amorphous mixed oxide of indium, gallium and zinc in the atomic proportions 1:1:4, O atom (neighbours Zn at 1.97 Å (which has 5 O), In at 2.09 Å (5 O), Zn at 2.10 Å (5 O), In at 2.22 Å (5 O); 2.57 Å from the defect) at interstitial H (charge 0; as H on metal; nearest metals Zn at 1.7 Å, In at 2.0 Å, Zn at 2.7 Å, In at 2.8 Å and Zn at 3.2 Å) | LAK on r2SCAN geometries (remark: a learned potential made the glass; the structure isn't a minimum in HSE06; this form is never the stable one in HSE06) | Ns↑ − Ns↓ in the atom's PAW sphere: 0.002 electrons | atomic p spin population (PAW sphere): 0.091 electrons